Computed values

Task: estimate the TASK result for an O vacancy with added Cl near the interface of amorphous SiO2 on amorphous InGaZnO4 (0.8 Å into the amorphous InGaZnO4 from interface 1) (remark: one site in one model; shallow levels aren't counted).
Answer: lowest-formation-energy charge state across the whole amorphous InGaZnO4 band gap 1 e